triclinic Hf3ZrO8 [P1], interstitial H atom | DFT-HSE06 | E(+/-) - E_VBM 3.97 eV | E_CBM - E(+/-) 1.81 eV
monoclinic GaAlO3, interstitial Al | r2SCAN with HSE06 band edges (remark: further charges may be stable) | E(3+/+) - E_VBM 3.77 eV | E_CBM - E(3+/+) 1.37 eV
tetragonal HfZr3O8 [I-42m], Hf-on-Zr antisite, Wyckoff 4d, x = 0, y = 0.5, z = 0.25 | DFT-HSE06 | E(2+/0) - E_VBM 1.36 eV | E_CBM - E(2+/0) 4.48 eV
hexagonal digallium trisulfide, F replacing S, at (0.01, 0.67, 0.71), Wyckoff 6a | DD-RSH-CAM | E(+/-) - E_VBM 2.37 eV | E_CBM - E(+/-) 1.14 eV
wurtzite-stannite Cu2HgSiS4, Si-on-Cu antisite | DFT-HSE06 | E(3+/+) - E_VBM 0.52 eV | E_CBM - E(3+/+) 1.12 eV
Sr3Ga2O6 [I4/mmm], Sr vacancy, site 4e at 0 0 0.18 | r2SCAN with HSE06 band edges (remark: further charges may be stable) | E(-/2-) - E_VBM 0.82 eV | E_CBM - E(-/2-) 2.03 eV
orthorhombic BaCaO2 [Pnma], Ca vacancy | r2SCAN with HSE06 band edges (remark: further charges may be stable) | E(+/0) - E_VBM 0.24 eV | E_CBM - E(+/0) 4.02 eV | E(-/2-) - E_VBM 1.15 eV | E_CBM - E(-/2-) 3.12 eV
monoclinic CaAgSbTe3 [P21/m], N replacing Te, Wyckoff position 2e at (0.58, 0.25, 0.34) | DD-RSH-CAM | E(0/-) - E_VBM 0.00 eV | E_CBM - E(0/-) 1.23 eV